Computed values

Experiment gives unstrained AlSb (cubic, F-43m) a density of 4.26 g/cm³ (298 K). Experiment gives unstrained AlSb (zinc blende, F-43m) a = 6.135 Å.
Q: What does r2SCAN meta-GGA give for AlSb (space group F-43m) (-1% biaxial strain in the (111) plane)?
A: The a-axis lattice constant is 6.153 Å, the ρ_calc is 4.241 g cm⁻³, the avg. NN distance rNN is 2.661 Å, the minimum first-shell coordination distance d_min of Sb is 2.661 Å, the distance from antimony to the furthest atom in its first coordination sphere is 2.675 Å and the out-of-plane strain normal to (111) is 0.524 %.

Task: estimate the r2SCAN meta-GGA result for VGe2 (space group P6222) (in the TiGe2 lattice) (remark: doubtful).
Answer: degree of spin polarisation around EF 20.06 % and largest on-site spin moment 0.894 μ_B

Q: What does MACE-MPA-0+D3(BJ) (machine-learned potential) give for GaInSSe (space group Cm) (-1.5% equibiaxial strain in (001))?
A: The volume per atom is 24 Å3/atom.

Q: What does v2-sregTM give for BiMgAu (space group P3m1)?
A: The N(E) within ~0.2 eV of EF is 0.379 states/eV per atom and the average vF is 8.436 10⁵ m/s.

Q: What does vdW-DF-cx give for Mg2LaPt2 (space group I4/mmm)?
A: The N(E) within ~0.2 eV of EF is 0.439 states/eV per atom.

Q: What does HSE06+D3 give for SnCu2Cl6 (space group R-3)?
A: The lowest ω_opt(Γ) (< 0 if imaginary) is 59.49 cm⁻¹.

Task: estimate the GGA-PBEsol result for ZnIr3 (space group P4/mmm) (remark: without LO-TO splitting).
Answer: highest phonon wavenumber at q = 0 (without LO–TO splitting) 214 cm⁻¹

Q: What does BEEF-vdW give for Pb2Cs2I5Br (space group Amm2)?
A: The volume per atom is 51 Å3/atom.

Task: estimate the r2SCAN meta-GGA result for SnNi3N (space group Pm-3m) (+3% equibiaxial strain in (111)).
Answer: lowest ω_opt(Γ) (< 0 if imaginary) -79.10 cm⁻¹

Q: What does GGA-PBEsol give for AlInWO6 (space group P312) (+1% biaxial strain in the (10-10) plane) (remark: without LO-TO splitting)?
A: The highest phonon wavenumber at q = 0 (without LO–TO splitting) is 818 cm⁻¹.

Q: What does r²SCAN+D3(BJ) give for ZnPbBr2I2 (space group C2/m)?
A: The lowest ω_opt(Γ) (< 0 if imaginary) is 40.62 cm⁻¹.

Task: estimate the SevenNet-l3i5 (machine-learned potential) result for NiAgFe (space group I4mm) (in the FeRhNi lattice) (remark: doubtful: it relaxed to a cell whose proportions differ from the given one's by over 8%).
Answer: lowest ω_opt(Γ) (< 0 if imaginary) 139.1 cm⁻¹

Q: What does HSE06 hybrid DFT give for CuNiCaSi (space group P-6m2)?
A: The computed energy band gap is 0.0 eV.

Q: What does Stillinger-Weber (force field) give for Hg4SSeTe2 (space group P3m1)?
A: The elastic stiffness coefficient c44 is 15.23 GPa, the Poisson's ratio νH in the Hill approximation is 0.350, the speed of sound (longitudinal, polycrystalline) is 2.946 km/s, the polycrystalline shear wave velocity is 1.416 km/s and the Debye temperature (elastic) is 152.6 K.

Q: What does HSE06 hybrid DFT give for NiTaSi (space group C2/m)?
A: The volume per atom is 13 Å3/atom.

Task: estimate the r2SCAN meta-GGA result for CdP4 (space group P21/c).
Answer: heat of formation -0.1 eV/atom

Task: estimate the LAK result for GeC (space group P42/mnm) (remark: doubtful: it includes the strain energy of another functional's geometry).
Answer: relative energy vs. the R3m polymorph 84.86 meV atom⁻¹

Q: What does HSE06 hybrid DFT give for AlNi2AgO4 (space group I-42m) (remark: doubtful: the run may have ended in a false, metastable or unconverged electronic or spin state)?
A: The computed energy band gap is 0.0 eV.

Task: estimate the MACE-MPA-0+D3(BJ) (machine-learned potential) result for Y4SeS3Cl4 (space group Fmm2).
Answer: volume per atom 27 Å3/atom

Task: estimate the GGA-PBEsol result for TaAgCs2Se4 (space group Fddd) (+2% uniaxial deformation along [010], cell otherwise fixed).
Answer: static k value 8

Task: estimate the r²SCAN+rVV10 result for ZnSr2BaSi2O8 (space group P-3m1).
Answer: electron band mass 0.40 m_0

Task: estimate the revTPSS result for Mo2TiTe6 (space group C2/m) (on the lattice of Zr2TiTe6).
Answer: N(E) within ~0.2 eV of EF 0.630 states/eV per atom

Q: What does DFT-LDA give for ZnRhTi2 (space group Fm-3m) (in the Sc2RhZn lattice)?
A: The N(E) within ~0.2 eV of EF is 1.362 states/eV per atom and the average vF is 2.061 10⁵ m/s.

Q: What does PET-MAD-S 1.6 (machine-learned potential) give for MgZn4Se5 (space group R3m)?
A: The heat of formation is -1.0 eV/atom.

Task: estimate the vdW-DF-C09 result for Pd3ZrSc2 (space group P4/mmm) (remark: doubtful: it includes the strain energy of another functional's geometry).
Answer: heat of formation -0.8 eV/atom

Task: estimate the PET-OMat-S (machine-learned potential) result for Sn2GeSi (space group Pmm2) (remark: without LO-TO splitting).
Answer: highest phonon wavenumber at q = 0 (without LO–TO splitting) 325 cm⁻¹

Task: estimate the HSE06 hybrid DFT result for LiCsGeF6 (space group P312).
Answer: volume per atom 17 Å3/atom

Q: What does r²SCANh give for Ca2MgN2 (space group C2/m) (-0.5% biaxial strain in the (001) plane)?
A: The computed Eg^dir is 1.266 eV.

Q: What does BEEF-vdW give for WSnS2Se2 (space group P-3m1)?
A: The N(E) within ~0.2 eV of EF is 0.266 states/eV per atom.

Task: estimate the rMS-RPBEl result for Zn3Cu2 (space group P-3m1).
Answer: N(E) within ~0.2 eV of EF 0.345 states/eV per atom

Q: What does r2SCAN meta-GGA give for Zn2Cu4La (space group I4/mmm)?
A: The 300 K lattice-scattering resistivity in the basal plane is 21.29 μΩ·cm, the phonon resistivity ρph parallel to c at room temperature is 16.50 μΩ·cm, the λep is 0.419 and the electron mean free path (EMFP) at room temperature is 6.866 nm.

Q: What does PET-MAD-S 1.6 (machine-learned potential) give for In2AlP2Bi (space group P-3m1)?
A: The bulk elastic modulus is 65 GPa.